Calculated properties

compound & space group & case & functional & remark & result & expt. \\
\hline
monoclinic Y3LuO6 & Cm & - & PBE & - & formation energy from the elements -3.6 eV/atom & - \\
monoclinic NbMo3S7Se & Pm & - & GFN1-xTB (tight binding) & doubtful: it relaxed to a cell whose proportions differ from the given one's by over 8% & average DOS within approximately ±0.4 eV of the Fermi level 0.400 states/eV per atom; polycrystalline shear modulus in the Voigt-Reuss-Hill approximation 20.28 GPa; E_Hill 53.78 GPa; Poisson's ratio (Voigt–Reuss–Hill average) 0.326 & - \\
orthorhombic SnSi2O6 & C222 & - & rigid-ion Morse (force field) & - & mean atomic volume 17 Å^3/atom & - \\
tetragonal AsNbS4 & I-4 & - & PBEsol & - & hole effective mass (harmonic mean over directions) 0.467 mₑ & - \\
orthorhombic NdCo3Sn6 & Pmmn & - & PBE & - & mean atomic volume 20 Å^3/atom & - \\
fcc ruthenium & - & - & LDA & - & average DOS within approximately ±0.2 eV of the Fermi level 1.025 states/eV per atom; average electron speed at the Fermi level 7.146 10⁵ m/s; polycrystalline shear modulus in the Voigt-Reuss-Hill approximation 217.5 GPa; E_Hill 543.5 GPa; elastic stiffness coefficient c11 553.5 GPa; elastic stiffness coefficient c12 265.2 GPa & Ru (P63/mmc): Young's modulus = 414 GPa (annealed); Ru (hcp, P63/mmc): shear modulus = 173 GPa \\
rhombohedral ordered MgSn0.5Si0.5O3 & R3 & biaxially strained by +1.5% in the (10-10) plane & PBE & - & E_strained − E_unstrained 3.949 meV per atom; mean in-plane stress σ∥ (positive = tensile) 4.221 GPa & - \\
tetragonal Sr2NiTeO6 & I4/m & - & PBE+U & - & total magnetic moment per atom 0.0 μB per atom & - \\